Computed values

Calculations on one impact of a neutral 25 eV Kr atom on Si0.5Ge0.5(100)-(2×1), with one Cl on each dimer atom (incident along the normal, aimed at a point 0.1 Å from the highest Si atom, on a line that passes 0.64 Å from Cl 1.9 Å above the top and 0.10 Å from Si at the top, slab at 0 K, at the moment of the greatest force on the projectile) with r²SCAN+rVV10 on r²SCAN geometries (remark: not checked against measurements; one trajectory, not a mean) yield a potential energy (relative to the slab at rest and the projectile far away) of 8.21 eV.
Calculations on one impact of a neutral 5 eV H atom on (100) face of MgO with no adsorbed species (incident along the normal, aimed at a point 0.1 Å from the highest Mg atom, on a line that passes 0.10 Å from Mg at the top and 0.09 Å from O 2.1 Å below the top, slab at 0 K, at the moment of the greatest force on the projectile) with r²SCAN+rVV10 on r²SCAN geometries (remark: not checked against measurements; one trajectory, not a mean) yield a potential energy (relative to the slab at rest and the projectile far away) of 4.74 eV.
With PBEsol on r²SCAN geometries, we obtain for one impact of a neutral 50 eV Ar atom on (0001) surface of α-quartz SiO₂ with 9.7 geminal silanols per nm², after 6.3 OH/nm² have been substituted by Cl (normal incidence, impact parameter 1.52 Å to Cl (0.7 Å above the top) and 1.33 Å to O (2.2 Å below the top), slab at 0 K, at the instant of peak force on the projectile) (remark: not checked against measurements; one trajectory, not a mean) a potential energy (relative to the slab at rest and the projectile far away) of 11.88 eV.
With r²SCAN+rVV10 on r²SCAN geometries, we obtain for one impact of a neutral 25 eV Ar atom on WS₂ monolayer (normal incidence, aimed at a point 0.1 Å from the middle of the widest gap between the top atoms, trajectory passing 1.73 Å and 1.87 Å from two topmost S atoms, slab at 0 K, at peak force on the projectile) (remark: not checked against measurements; one trajectory, not a mean) a potential energy (relative to the slab at rest and the projectile far away) of 11.10 eV.
Calculations on one impact of a neutral 25 eV Xe atom on bare Mo(110) (incident along the normal, aimed at a point 0.1 Å from the highest Mo atom, on a line that passes 0.10 Å from Mo at the top and 1.47 Å from Mo 2.1 Å below the top, slab at 0 K, at the moment of the greatest force on the projectile) with r²SCAN (remark: not checked against measurements; one trajectory, not a mean) yield a potential energy (relative to the slab at rest and the projectile far away) of 12.04 eV.
Calculations on one impact of a neutral 25 eV Ar atom on (110) face of tungsten, initially clean, with 14.2 F per nm² added (incident along the normal, on a line that passes 1.68 Å from F 1.6 Å above the top and 1.37 Å from F 1.3 Å above the top, slab at 0 K, at the moment of the greatest force on the projectile) with r²SCAN+rVV10 on r²SCAN geometries (remark: not checked against measurements; one trajectory, not a mean) yield a potential energy (relative to the slab at rest and the projectile far away) of 14.65 eV.
With PBEsol on r²SCAN geometries, we obtain for one impact of a neutral 5 eV F atom on bare Cu(111) slab (0 K slab, normal-incidence trajectory whose line lies 0.71 Å and 1.90 Å from two Cu atoms at the top, taken at the projectile's force maximum) (remark: not checked against measurements; one trajectory, not a mean) a potential energy (relative to the slab at rest and the projectile far away) of 1.17 eV.
Calculations on one impact of a neutral 25 eV Ar atom on hydroxylated monoclinic HfO₂(1̄11) with 2.3 terminal OH and 2.3 bridging OH per nm², after 4.6 exchanges per nm² of OH for F (incident at 0° to the surface normal, trajectory 1.81 Å and 0.91 Å from two O atoms at depths of 0.2 Å and 1.0 Å below the top respectively, 0 K slab, snapshot at peak projectile force) with r²SCAN (remark: not checked against measurements; one trajectory, not a mean) yield a potential energy (relative to the slab at rest and the projectile far away) of 14.63 eV.
With RPBE on r²SCAN geometries, we obtain for one impact of a neutral 5 eV H atom on rearranged form of amorphous Si3N4 with NH2 and NH (incident along the normal, aimed at a point 0.1 Å from the highest Si atom, on a line that passes 0.60 Å from H 0.7 Å above the top and 0.66 Å from N at the top, slab at 0 K, at the moment of the greatest force on the projectile) (remark: not checked against measurements; one trajectory, not a mean; a learned potential made the glass) a potential energy (relative to the slab at rest and the projectile far away) of 2.25 eV.
Calculations on one impact of a neutral 50 eV Ar atom on WSe₂ monolayer (normal incidence, aimed at a point 0.1 Å from the middle of the widest gap between the top atoms, trajectory passing 1.81 Å and 1.94 Å from two topmost Se atoms, slab at 0 K, at peak force on the projectile) with RPBE on r²SCAN geometries (remark: not checked against measurements; one trajectory, not a mean) yield a potential energy (relative to the slab at rest and the projectile far away) of 15.32 eV.
Calculations on one impact of a neutral 35 eV Ar atom on free monolayer of h-BN (incident along the normal, aimed at a point 0.1 Å from the middle of the widest gap between the top atoms, on a line that passes 1.35 Å from N at the top and 1.38 Å from B at the top, slab at 0 K, at the moment of the greatest force on the projectile) with PBEsol on r²SCAN geometries (remark: not checked against measurements; one trajectory, not a mean) yield a potential energy (relative to the slab at rest and the projectile far away) of 15.12 eV.
With PBEsol on r²SCAN geometries, we obtain for one impact of a neutral 35 eV Ar atom on amorphous Al₂O₃ (bare surface) (incident along the normal, aimed at a point 0.1 Å from the highest Al atom, on a line that passes 0.10 Å from Al 0.5 Å below the top and 1.69 Å from O at the top, slab at 0 K, at the moment of the greatest force on the projectile) (remark: not checked against measurements; one trajectory, not a mean; a learned potential made the glass) a potential energy (relative to the slab at rest and the projectile far away) of 17.16 eV.
Calculations on one impact of a neutral 50 eV Ar atom on substrate-free graphene (normal incidence, aimed at a point 0.1 Å from the middle of the widest gap between the top atoms, trajectory passing 1.32 Å and 1.36 Å from two topmost C atoms, slab at 0 K, at peak force on the projectile) with r²SCAN (remark: not checked against measurements; one trajectory, not a mean) yield a potential energy (relative to the slab at rest and the projectile far away) of 21.26 eV.
Calculations on one impact of a neutral 25 eV Ar atom on Si(100)-(2×1):H (one H per dimer atom) after exchange of 6.8 H per nm² for F (0° incidence (along the normal), aimed 0.1 Å from the top Si atom, passing an F 1.5 Å above the top at 0.59 Å and an Si at the top at 0.10 Å, slab temperature 0 K, at the time the force on the projectile peaks) with RPBE on r²SCAN geometries (remark: not checked against measurements; one trajectory, not a mean) yield a potential energy (relative to the slab at rest and the projectile far away) of 8.89 eV.